Simulation summary

- amorphous InZnO_x (In/Zn = 1/2), In atom (neighbours O at 2.03, 2.12, 2.18 and 2.24 Å; H at 1.86 Å; nearest metal Zn at 2.83 Å; 1.86 Å from the defect) at an O vacancy holding one H (charge +1; as H on metal; the missing O was bonded to 4 In; nearest metals In at 1.9 Å, In at 2.2 Å, In at 2.5 Å, Zn at 2.9 Å and In at 2.9 Å): LAK on r2SCAN geometries (remark: such values missed their lab check, which had only other elements; a learned potential made the glass) quadrupole coupling C_Q of ¹¹⁵In -208 MHz, field-gradient asymmetry η 0.62
- amorphous In-Ga-Zn-O (In:Ga:Zn = 5:1:3), In atom (with a share of the trapped electrons; neighbours O at 2.09, 2.12 and 2.24 Å; nearest metal In at 2.98 Å; 1.62 Å from the defect) at an O vacancy (charge 0; the missing O was bonded to 2 In, 1 Ga and 1 Zn; nearest metals In at 1.6 Å, In at 2.0 Å, Zn at 2.5 Å, Ga at 2.8 Å and Zn at 3.6 Å): r²SCAN (remark: such values missed their lab check, which had only other elements; a learned potential made the glass) quadrupole coupling C_Q of ¹¹⁵In 233 MHz, field-gradient asymmetry η 0.77
- low-density amorphous InGaZnO₄ (4.75 g/cm³), In atom (bonded to 6 O at 2.05 to 2.42 Å), pristine structure from quench run 6: HSE06 on r2SCAN geometries (remark: such values missed their lab check, which had only other elements; a learned potential made the glass) quadrupole coupling C_Q of ¹¹⁵In 381 MHz
- amorphous InZnO_x (In/Zn = 1/1), In atom (bonded to 6 O at 2.16 to 2.25 Å), pristine structure from quench run 3: HSE06 on r2SCAN geometries (remark: such values missed their lab check, which had only other elements; a learned potential made the glass) quadrupole coupling C_Q of ¹¹⁵In 129 MHz
- amorphous In-Ga-Zn-O (In:Ga:Zn = 4:2:3), In atom (bonded to 5 O at 2.09 to 2.35 Å), pristine structure from quench run 2: HSE06 on r2SCAN geometries (remark: such values missed their lab check, which had only other elements; a learned potential made the glass) quadrupole coupling C_Q of ¹¹⁵In -187 MHz
- am-In₂O₃, In atom (neighbours O at 2.02, 2.11, 2.16, 2.20 and 2.47 Å; nearest metal In at 3.12 Å; 2.2 Å from the defect) at an O vacancy (charge +2; the missing O was bonded to 4 In; nearest metals In at 2.2 Å, In at 2.5 Å, In at 2.9 Å, In at 3.0 Å and In at 3.6 Å): HSE06 on r2SCAN geometries (remark: such values missed their lab check, which had only other elements; a learned potential made the glass) quadrupole coupling C_Q of ¹¹⁵In -377 MHz, field-gradient asymmetry η 0.59
- amorphous In-Ga-Zn-O (In:Ga:Zn = 1:3:2), In atom (with a share of the trapped electrons; neighbours O at 2.21, 2.28 and 2.37 Å; nearest metal Zn at 3.04 Å; 4.13 Å from the defect) at interstitial H (charge -1; as a hydroxyl; nearest metals Ga at 2.4 Å, Zn at 2.6 Å, In at 3.0 Å, Ga at 3.1 Å and Zn at 3.3 Å): r²SCAN (remark: such values missed their lab check, which had only other elements; a learned potential made the glass; metals trap two of the electrons, and in HSE06 such forms are almost never as stable as charge +1; includes a lasting rearrangement of the glass) quadrupole coupling C_Q of ¹¹⁵In -299 MHz, field-gradient asymmetry η 0.64
- amorphous In-Ga-Zn-O (In:Ga:Zn = 1:2:1), In atom (neighbours O at 2.07, 2.22, 2.25, 2.26 and 2.31 Å; H at 1.88 Å; nearest metal Ga at 2.97 Å; 1.88 Å from the defect) at an O vacancy holding one H (charge -1; as H on metal; the missing O was bonded to 2 In and 1 Ga; nearest metals Ga at 1.6 Å, In at 1.9 Å, In at 2.3 Å, In at 3.2 Å and Zn at 3.3 Å): LAK on r2SCAN geometries (remark: such values missed their lab check, which had only other elements; a learned potential made the glass; metals trap two of the electrons, and in HSE06 such forms are almost never as stable as charge +1) quadrupole coupling C_Q of ¹¹⁵In -187 MHz, field-gradient asymmetry η 0.66
- amorphous InGaO_x (In/Ga = 1/2), In atom (bonded to 5 O; 2.75 Å from the defect) at interstitial H (charge -1; as H on metal; nearest metals Ga at 1.5 Å, Ga at 2.1 Å, In at 2.8 Å, Ga at 2.8 Å and In at 2.9 Å): LAK on r2SCAN geometries (remark: such values missed their lab check, which had only other elements; a learned potential made the glass; usually not the lowest form at this charge) quadrupole coupling C_Q of ¹¹⁵In -134 MHz
- amorphous In-Ga-Zn oxide (In:Ga:Zn = 4:1:1), In atom (neighbours O at 2.02, 2.11 and 2.21 Å; H at 1.75 Å; nearest metal In at 3.19 Å; 1.75 Å from the defect) at an O vacancy holding one H (charge -1; as H on metal; the missing O was bonded to 3 In and 1 Ga; nearest metals In at 2.2 Å, In at 2.2 Å, Ga at 2.6 Å, In at 2.9 Å and In at 3.0 Å): r²SCAN (remark: such values missed their lab check, which had only other elements; a learned potential made the glass; metals trap two of the electrons, and in HSE06 such forms are almost never as stable as charge +1; includes a lasting rearrangement of the glass) quadrupole coupling C_Q of ¹¹⁵In -389 MHz, field-gradient asymmetry η 0.76
- amorphous In-Ga oxide (In:Ga = 3:1), In atom (with a share of the trapped electrons; neighbours O at 2.11, 2.20, 2.24 and 2.31 Å; nearest metal In at 2.71 Å; 4.65 Å from the defect) at an O vacancy holding one H (charge -1; as H on metal; the missing O was bonded to 2 In and 2 Ga; nearest metals Ga at 2.0 Å, In at 2.2 Å, In at 2.4 Å, Ga at 2.5 Å and Ga at 3.3 Å): HSE06 on r2SCAN geometries (remark: such values missed their lab check, which had only other elements; a learned potential made the glass; it may ionize in a larger cell; metals trap two of the electrons, and in HSE06 such forms are almost never as stable as charge +1; includes a lasting rearrangement of the glass) quadrupole coupling C_Q of ¹¹⁵In -338 MHz, field-gradient asymmetry η 0.24
- amorphous In-Ga-Zn-O (In:Ga:Zn = 2:2:1), In atom (bonded to 5 O and 1 H; to 5 O without the defect; 2.03 Å from the defect) at interstitial H (charge -1; as H on metal; nearest metals In at 1.9 Å, In at 2.0 Å, In at 2.8 Å, In at 3.1 Å and In at 3.4 Å): r²SCAN (remark: such values missed their lab check, which had only other elements; a learned potential made the glass; usually not the lowest form at this charge) quadrupole coupling C_Q of ¹¹⁵In -162 MHz, field-gradient asymmetry η 0.46
- amorphous In-Ga-Zn-O (In:Ga:Zn = 3:1:2), In atom (bonded to 5 O; to 6 O without the defect; 3.68 Å from the defect) at interstitial H (charge -1; as a hydroxyl; nearest metals Zn at 2.3 Å, Zn at 2.5 Å, In at 2.6 Å, In at 2.6 Å and In at 2.9 Å): HSE06 on r2SCAN geometries (remark: such values missed their lab check, which had only other elements; a learned potential made the glass; it may ionize in a larger cell; metals trap two of the electrons, and in HSE06 such forms are almost never as stable as charge +1) quadrupole coupling C_Q of ¹¹⁵In 203 MHz
- amorphous In-Ga-Zn-O (In:Ga:Zn = 10:1:1), In atom (bonded to 7 O at 2.13 to 2.63 Å), pristine structure from quench run 4: r2SCAN with semicore states (remark: such values missed their lab check, which had only other elements; a learned potential made the glass) quadrupole coupling C_Q of ¹¹⁵In 187 MHz
- amorphous InZnO_x (In/Zn = 1/3), In atom (bonded to 5 O; 2.78 Å from the defect) at an O vacancy holding two H (charge 0; as two H on metals; the missing O was bonded to 3 In and 1 Zn; nearest metals In at 2.1 Å, Zn at 2.1 Å, In at 2.2 Å, In at 2.6 Å and Zn at 2.9 Å): LAK on r2SCAN geometries (remark: such values missed their lab check, which had only other elements; a learned potential made the glass) quadrupole coupling C_Q of ¹¹⁵In 202 MHz
- amorphous In-Ga-Zn-O (In:Ga:Zn = 2:1:1), In atom (bonded to 5 O at 2.04 to 2.19 Å), pristine structure from quench run 5: r²SCAN (remark: such values missed their lab check, which had only other elements; a learned potential made the glass) quadrupole coupling C_Q of ¹¹⁵In 258 MHz, field-gradient asymmetry η 0.66
- amorphous In-Ga-Zn oxide (In:Ga:Zn = 2:1:3), In atom (bonded to 6 O; 2.73 Å from the defect) at interstitial H (charge -1; as a hydroxyl; nearest metals Zn at 2.4 Å, Zn at 2.6 Å, In at 2.7 Å, In at 2.7 Å and Zn at 2.8 Å): HSE06 on r2SCAN geometries (remark: such values missed their lab check, which had only other elements; a learned potential made the glass; it may ionize in a larger cell; metals trap two of the electrons, and in HSE06 such forms are almost never as stable as charge +1; includes a lasting rearrangement of the glass) quadrupole coupling C_Q of ¹¹⁵In -318 MHz
- amorphous In-Ga-Zn-O (In:Ga:Zn = 3:2:1), In atom (with a share of the trapped electrons; neighbours O at 2.03, 2.22, 2.24 and 2.27 Å; nearest metal Ga at 2.69 Å; 1.77 Å from the defect) at an O vacancy (charge 0; the missing O was bonded to 3 In and 1 Ga; nearest metals Ga at 1.4 Å, In at 1.8 Å, In at 2.3 Å, In at 2.9 Å and Ga at 3.7 Å): LAK on r2SCAN geometries (remark: such values missed their lab check, which had only other elements; a learned potential made the glass; the structure isn't a minimum in HSE06; the sign means little, as η is near 1) quadrupole coupling C_Q of ¹¹⁵In 172 MHz, field-gradient asymmetry η 0.93
- amorphous In-Ga-Zn-O (In:Ga:Zn = 2:3:1), In atom (bonded to 6 O; 3.54 Å from the defect) at an O vacancy (charge 0; the missing O was bonded to 2 In, 1 Ga and 1 Zn; nearest metals Ga at 1.6 Å, In at 1.7 Å, Zn at 2.1 Å, In at 2.5 Å and In at 3.5 Å): r²SCAN (remark: such values missed their lab check, which had only other elements; a learned potential made the glass) quadrupole coupling C_Q of ¹¹⁵In 76 MHz, field-gradient asymmetry η 0.87
- amorphous In-Ga-Zn-O (In:Ga:Zn = 1:3:6), In atom (bonded to 6 O; 3.86 Å from the defect) at an O vacancy holding two H (charge +2; as one H on metal and a hydroxyl; the missing O was bonded to 1 In, 1 Ga and 2 Zn; nearest metals Ga at 1.9 Å, Zn at 2.0 Å, Zn at 2.2 Å, In at 3.1 Å and Ga at 3.5 Å): HSE06 on r2SCAN geometries (remark: such values missed their lab check, which had only other elements; a learned potential made the glass; the sign means little, as η is near 1) quadrupole coupling C_Q of ¹¹⁵In -178 MHz
- amorphous InGaO_x (In/Ga = 1/1), In atom (bonded to 6 O; 3.79 Å from the defect) at an O vacancy holding two H (charge +2; as one H on metal and a hydroxyl; the missing O was bonded to 2 In and 1 Ga; nearest metals Ga at 1.9 Å, In at 2.3 Å, In at 2.3 Å, Ga at 3.6 Å and In at 3.7 Å): r²SCAN (remark: such values missed their lab check, which had only other elements; a learned potential made the glass) quadrupole coupling C_Q of ¹¹⁵In -259 MHz, field-gradient asymmetry η 0.78
- amorphous InGaO_x (In/Ga = 2/1), In atom (bonded to 6 O; 3.07 Å from the defect) at interstitial H (charge -1; as a hydroxyl; nearest metals In at 2.4 Å, In at 2.6 Å, In at 2.7 Å, In at 2.8 Å and Ga at 3.1 Å): r²SCAN (remark: such values missed their lab check, which had only other elements; a learned potential made the glass; metals trap two of the electrons, and in HSE06 such forms are almost never as stable as charge +1) quadrupole coupling C_Q of ¹¹⁵In -203 MHz, field-gradient asymmetry η 0.10
- amorphous InZnO_x (In/Zn = 2/1), In atom (bonded to 5 O at 2.08 to 2.21 Å), pristine structure from quench run 2: r2SCAN with semicore states (remark: such values missed their lab check, which had only other elements; a learned potential made the glass) quadrupole coupling C_Q of ¹¹⁵In 243 MHz
- amorphous InZnO_x (In/Zn = 5/1), In atom (bonded to 5 O at 2.05 to 2.19 Å), pristine structure from quench run 2: LAK on r2SCAN geometries (remark: such values missed their lab check, which had only other elements; a learned potential made the glass) quadrupole coupling C_Q of ¹¹⁵In -190 MHz